DFT results

Q: What does DFT (r2SCAN) give for C on As's site next to a vacancy of As in zinc-blende GaAs in F-43m (charge +2)?
A: The atoms-in-molecules (AIM) charge of one gallium atom 1.6 Å from the defect's center is 0.80 e, the mean Bader charge per atom for 2 Ga atoms lying 2.9 Å from the defect center is 0.83 e, the atoms-in-molecules (AIM) charge of one arsenic atom 3.4 Å from the defect's center is -0.66 e, the mean Bader charge per atom for 2 Ga atoms lying 3.6 Å from the defect center is 0.61 e, the atoms-in-molecules (AIM) charge of one gallium atom 4.0 Å from the defect's center is 0.80 e and the mean Bader charge per atom for 2 As atoms lying 4.4 Å from the defect center is -0.66 e.

Task: estimate the DFT (r2SCAN) result for interstitial Ga in InGaZnO4 in P2/m (Ga and Zn ordered in rows, charge +1, on the In site with 6 O at 2.15 to 2.21 Å, atom: Ga with 4 O at 1.91 to 1.99 Å and 1 In at 2.39 Å, part of the defect) (remark: metastable, as the same atoms form a lower defect).
Answer: ground-state q_Bader(Ga) 1.45 e and defect-induced change in the Bader charge on gallium -0.48 e

Q: What does DFT (r2SCAN) give for a Cl-for-O substitution in monoclinic Ga2O3 (charge state +1, at the O site coordinated by 3 Ga at 1.84–1.94 Å)?
A: The mean Bader charge per atom for 2 Ga atoms lying 3.1 Å from the defect center is 1.91 e.

Q: What does DFT (r2SCAN) give for a Mg-for-Ga substitution neighboring a F interstitial in wurtzite GaN (in the q = -2 charge state)?
A: The atoms-in-molecules (AIM) charge of one gallium atom 3.4 Å from the defect's center is 1.61 e, the atoms-in-molecules (AIM) charge of one gallium atom 3.5 Å from the defect's center is 1.61 e and the atoms-in-molecules (AIM) charge of one gallium atom 4.0 Å from the defect's center is 1.60 e.